| Crystal | Space group | System | Theory | Remark | Result |
|---|---|---|---|---|---|
| U2Ir2Sn | P4/mbm | (100) facet, 7.6 Å thick | r²SCAN | - | DOS within ~0.2 eV of EF 1.169 states/eV per atom; electron spin polarization in an energy window around EF 48.44 %; largest single-site spin moment (m_max) 2.359 μB |
| Cd8TeSe4S3 | Cm | - | HSE06 | - | theoretical density 5.258 g/cc; average nearest-neighbor distance 2.600 Å; unit-cell edge length a 14.08 Å; lattice parameter b 8.629 Å; lattice parameter c 10.27 Å; interaxial angle β in the conventional cell 133.3 degrees |
| Y4CS3 | I4/mmm | Se substituting for S (site 1 of 2), 1 in 12 | HSE06 | doubtful: it includes the strain energy of another functional's geometry | substitutional energy 0.59 eV |
| CrCo3 | I4/mmm | (100) facet, 5.2 Å thick | SevenNet-0 (machine-learned potential) | - | surface energy per unit area 2.17 J/m2 |
| LaYAsSb | R3m | (11-20) facet, 10.8 Å thick | r²SCAN+SOC | - | workfunction 3.68 eV |
| SrPtO3 | R-3 | (11-20) facet, 11.1 Å thick | HSE06 | - | calculated E_gap 2.24 eV |
| Cd6S4SeTe | P1 | gallium substituting for cadmium (next to 3 S and 1 Se), site fraction 1/24 | HSE06 | - | calculated maximum gap around the Fermi energy 0.928 eV; calculated HOMO-LUMO gap 0.000 eV |
| Ba2In5Al3 | P-4m2 | - | MVS | - | DOS within ~0.4 eV of EF 0.236 states/eV per atom |
| BaAlSnH | P3m1 | (11-20) facet, 6.9 Å thick | vdW-DF-cx | doubtful: it includes the strain energy of another functional's geometry | surface energy per unit area 0.91 J/m2 |
| Pb5SnTe6 | P2/m | S substituting for Te (site 2 of 4), 1 in 12 | HSE06 | doubtful: it includes the strain energy of another functional's geometry | substitutional energy 0.02 eV |
| Ti4FePd3 | P4/mmm | (110) surface, 6.0 Å film | PBEsol | - | workfunction 4.19 eV |
| LaRhSn2 | Cmcm | (100) facet, 9.0 Å thick | HSE06 | - | DOS within ~0.2 eV of EF 0.550 states/eV per atom |
| AcPtI | - | neutral actinium vacancy in a sheet, 24-atom cell, chemical potentials of the pure elements | r²SCAN+rVV10 | - | energy of formation 4.44 eV |
| Ti2SnS6 | P-31m | - | rev-vdW-DF2 | - | ΔHf -1.08 eV per atom |
| ZrNbIr10 | C2/m | - | r²SCAN | - | calculated E_gap 0.00 eV |
| Mg3Pd2In | P4/mmm | - | PBEsol | - | lowest zone-center optical phonon frequency (negative if imaginary) 58.94 cm⁻¹ |
| SrZn2Al5 | Immm | cadmium substituting for aluminum (7-fold site), site fraction 1/20 | optB88-vdW | - | DOS within ~0.4 eV of EF 0.274 states/eV per atom |
| RbHg2InTe4 | I222 | - | HSE06 | - | calculated E_gap 2.11 eV |
| YbBr2 | Pnnm | (010) facet, 10.1 Å thick | HSE06 | 4f levels left out | electron affinity 2.62 eV |
| Na2HOBr | P21/m | - | evGW0@r²SCAN | - | calculated maximum gap around the Fermi energy 6.700 eV; calculated HOMO-LUMO gap 6.700 eV |
| VSiSb | P4/nmm | zirconium substituting for vanadium, site fraction 1/8 | optB86b-vdW | - | DOS within ~0.4 eV of EF 0.348 states/eV per atom |
| PdCuAsO | P4/nmm | neutral Pd vacancy, 32-atom cell | PBEsol+DMFT | - | largest paramagnetic-state d-shell local moment at long times 0.391 μB; largest instantaneous d-shell moment m_inst 0.846 μB |
| SrRh2Zn | - | thin (11-20)-oriented layer, ~11 Å thick, indexed on the ordered crystal's axes | r²SCAN | - | workfunction 3.72 eV |
| K2HgCl4 | C2/m | (001) facet, 20.6 Å thick | PBEsol | - | ionization energy 5.78 eV |
| BaYCo4P4 | P4/mmm | (101) facet, 14.1 Å thick | HSE06 | - | DOS within ~0.2 eV of EF 0.260 states/eV per atom |
| BaSrSe2O6 | R-3 | neutral hydrogen at an interstitial site, 30-atom cell, chemical potentials of the pure elements | PBEsol | - | energy of formation 0.48 eV |
| TaPd6Te | P4/mmm | Pt substituting for Pd (next to 8 Pd and 4 Ta), 1 in 24 | TM | - | DOS within ~0.4 eV of EF 0.537 states/eV per atom |
| PdAu3Sn6 | P3m1 | (11-20) facet, 4.5 Å thick | PET-OMat-S (machine-learned potential) | - | surface energy per unit area 0.48 J/m2 |
| RuO2 | P42/mnm | phosphorus substituting for ruthenium, site fraction 1/8 | r²SCAN | - | unit-cell edge length a 4.454 Å; lattice parameter c 3.034 Å; ⟨d⟩ from the doped site to its 6 NNs 1.743 Å; change in average atomic volume -3.467 % |
| MgAg2Cu | Fm-3m | (110) facet, 6.7 Å thick | PBEsol | - | surface energy per unit area 1.10 J/m2 |
| MnFe8Co3Ni4 | P4mm | Ge substituting for Ni (site 4 of 4), 25% Ge | PBEsol | doubtful | unit-cell edge length a 2.517 Å; lattice parameter c 27.40 Å; ⟨d⟩ from the doped site to its 12 NNs 2.508 Å; change in average atomic volume 1.927 % |
| Mg2AgGaS4 | I-42m | - | r²SCAN+rVV10 | - | electron band mass 0.24 m_e |